{"compound": "subsurface interstitial F under the Ni-terminated δ-Ni2Si(100) surface", "system": "axes b < a < c, 1.9 F atoms/nm², most stable site 2.15 to 4.3 Å deep", "method": "rev-vdW-DF2", "remark": "metastable, as a structure with a displaced host atom lies lower", "greatest distance moved by a host atom [angstrom]": 0.89, "lattice distortion energy of the host [eV]": 2.15}
{"compound": "interstitially dissolved S in the subsurface region of Ti5Si3(0001) terminated by Si and Ti", "system": "2.1 S atoms/nm², most stable site up to 2.15 Å deep", "method": "rev-vdW-DF2", "greatest distance moved by a host atom [angstrom]": 0.18, "lattice distortion energy of the host [eV]": 0.35}
{"compound": "subsurface interstitial O under the Co/Si-terminated CoSi(100) surface", "system": "the most weakly bound atom of an adsorbed layer of 5.1 O atoms/nm² (4 per cell), with the others left on the surface, most stable site 2.15 to 4.3 Å deep", "method": "rev-vdW-DF2", "largest O-induced displacement of a host atom (all O atoms in the cell combined) [angstrom]": 0.54, "substrate deformation energy per supercell caused by all its O atoms [eV]": 2.71}
{"compound": "atomic N on the Si-terminated MnP-type RhSi(011) surface", "system": "axes b < a < c, the most weakly bound atom of an adsorbed layer of 10.1 N atoms/nm² (8 per cell), with the others left on the surface, most stable site", "method": "rev-vdW-DF2", "remark": "metastable, as a structure with a displaced host atom lies over 1 eV lower", "largest N-induced displacement of a host atom (all N atoms in the cell combined) [angstrom]": 1.14, "substrate deformation energy per supercell caused by all its N atoms [eV]": 6.34}
{"compound": "subsurface interstitial O under the Si-terminated hexagonal MoSi2(10-11) surface", "system": "the most weakly bound atom of an adsorbed layer of 5.6 O atoms/nm² (4 per cell), with the others left on the surface, most stable site 2.15 to 4.3 Å deep", "method": "rev-vdW-DF2", "largest O-induced displacement of a host atom (all O atoms in the cell combined) [angstrom]": 1.03, "substrate deformation energy per supercell caused by all its O atoms [eV]": 2.92}
{"compound": "N-terminated ε-TaN(10-11) slab with H in a subsurface interstitial position", "system": "the most weakly bound atom of an adsorbed layer of 9.5 H atoms/nm² (8 per cell), with the others left on the surface, most stable site up to 2.15 Å deep", "method": "rev-vdW-DF2", "largest H-induced displacement of a host atom (all H atoms in the cell combined) [angstrom]": 0.13, "substrate deformation energy per supercell caused by all its H atoms [eV]": 0.73}